We ran ωB97M-V/SMD//B3LYP-D4 on the conversion of H₂O₂ + Sb(OH)₂(OSb(OH)₂) to Sb(OH)₂(OOH) + Sb(OH)₃ in water (1 mol dm⁻³ in pure water, undissociated forms, no explicit solvent) (remark: checked against only a few measurements) and found that its Gibbs free energy of reaction at 25 °C is 5.0 kJ/mol and its electronic reaction energy is 26.0 kJ/mol. When HF(aq) + Sc(OH)₂(OScF₂(H₂O))(H₂O)(aq) → ScF₃(H₂O)(aq) + Sc(OH)₃(H₂O)(aq) (1 mol dm⁻³ in pure water, undissociated forms, no explicit solvent) is calculated with r2SCAN-D4/SMD//B3LYP-D4 (remark: checked against only a few measurements; the continuum hydrates HF too weakly), the Gibbs free energy of reaction at 25 °C is -28.2 kJ/mol. We ran r2SCAN-D4/SMD//B3LYP-D4 on the conversion of HBr + Ta(O)(OH)₂(OTa(O)(OH)₂) to Ta(O)Br(OH)₂ + Ta(O)(OH)₃ in water (1 mol dm⁻³ in pure water, undissociated forms, no explicit solvent) (remark: checked against only a few measurements) and found that its Gibbs free energy of reaction at 25 °C is -10.9 kJ/mol. We ran LC-ωPBE-D3(BJ)/SMD//B3LYP-D4 on the aqueous reaction H3PO4 + Al(OH)2(OAlF2(H2O))(H2O) → P(O)(OH)2(OAlF2(H2O)) + Al(OH)3(H2O) (1 mol dm⁻³ in pure water, undissociated forms, no explicit solvent) (remark: checked against only a few measurements) and found that its Gibbs free energy of reaction at 25 °C is 4.6 kJ/mol. We ran ωB97M-V/SMD//B3LYP-D4 on the conversion of H₂O₂ and GeH(OH)(GeH₃)₂ to H₂O and GeH(OH)(GeH₃)(OGeH₃) in an aqueous medium (1 mol dm⁻³ in pure water, undissociated forms, no explicit solvent) (remark: checked against only a few measurements) and found that its Gibbs free energy of reaction at 25 °C is -367.7 kJ/mol and its electronic reaction energy is -383.4 kJ/mol. When the conversion of H₂O₂ and Ge(OH)₄ to H₂O and Ge(OH)₃(OOH) in an aqueous medium (1 mol dm⁻³ in pure water, undissociated forms, no explicit solvent) is calculated with PBE0-D3(BJ)/SMD//B3LYP-D4 (remark: checked against only a few measurements), the Gibbs free energy of reaction at 25 °C is 22.2 kJ/mol. When the conversion of HF and GeF(OH)₂(SiH₃) to GeF₂(OH)₂ and SiH₄ in an aqueous medium (1 mol dm⁻³ in pure water, undissociated forms, no explicit solvent) is calculated with DLPNO-CCSD(T)/CBS//B3LYP-D4 plus ωB97M-V/SMD solvation (remark: checked against only a few measurements; the continuum hydrates HF too weakly), the Gibbs free energy of reaction at 25 °C is -29.1 kJ/mol. When the aqueous-phase process H₃PO₄ + SiF(OH)₂(NHSiH₃) → SiH₃(NH₂) + SiF(OH)₂(OP(O)(OH)₂) (1 mol dm⁻³ in pure water, undissociated forms, no explicit solvent) is calculated with PBE0-D3(BJ)/SMD//B3LYP-D4 (remark: checked against only a few measurements), the Gibbs free energy of reaction at 25 °C is -20.4 kJ/mol. When the conversion of HCl + Si(OH)₃(OSi(OH)₃) to SiCl(OH)₃ + Si(OH)₄ in water (1 mol dm⁻³ in pure water, undissociated forms, no explicit solvent) is calculated with PBE0-D3(BJ)/SMD//B3LYP-D4 (remark: checked against only a few measurements), the Gibbs free energy of reaction at 25 °C is 4.8 kJ/mol. When the aqueous reaction H2O + Si(OH)3(OSi(OH)2(NHSiH3)) → SiH3(NH2) + Si(OH)3(OSi(OH)3) (1 mol dm⁻³ in pure water, undissociated forms, no explicit solvent) is calculated with r2SCAN-D4/SMD//B3LYP-D4 (remark: checked against only a few measurements), the Gibbs free energy of reaction at 25 °C is -35.7 kJ/mol. We ran ωB97M-V/SMD//B3LYP-D4 on the aqueous reaction Si(NH2)3(NHCH3) + H3PO4 → CH3(NH2) + Si(NH2)3(OP(O)(OH)2) (undissociated molecules at 1 mol/L in pure water, no explicit solvent) (remark: checked against only a few measurements) and found that its Gibbs free energy of reaction at 25 °C is -91.6 kJ/mol and its electronic reaction energy is -108.1 kJ/mol. We ran PBE0-D3(BJ)/SMD//B3LYP-D4 on the conversion of HF and GeH₂(OH)(SnH₃) to GeH₂F(OH) and SnH₄ in an aqueous medium (1 mol dm⁻³ in pure water, undissociated forms, no explicit solvent) (remark: checked against only a few measurements; the continuum hydrates HF too weakly) and found that its Gibbs free energy of reaction at 25 °C is -25.4 kJ/mol.